DFT (PBE) run on Gd2MnO5 (space group C2/m) finished: maximum local moment m_max = 6.79 μB, net magnetization = 0.00 T, ferromagnetic stabilization energy relative to the lowest competing magnetic order = -9 meV per magnetic atom
r2SCAN+U+rVV10 run on Ca4VO5 (space group R-3m) finished: maximum local moment m_max = 2.22 μB, net magnetization = 0.00 T, ferromagnetic stabilization energy relative to the lowest competing magnetic order = -188 meV per magnetic atom
r2SCAN+rVV10 run on MnFeF4 (space group I4_1md) finished: maximum local moment m_max = 4.16 μB, net magnetization = 0.00 T, ferromagnetic stabilization energy relative to the lowest competing magnetic order = -39 meV per magnetic atom
DFT (r2SCAN) run on YbBCO (Ba2YbCu3O7) (remark: the magnetic order is undecided) finished: maximum local moment m_max = 0.87 μB, net magnetization = 0.06 T, magnitude of the spin polarisation of the Fermi-level density of states = 4 %, ferromagnetic stabilization energy relative to the lowest competing magnetic order = -51 meV per magnetic atom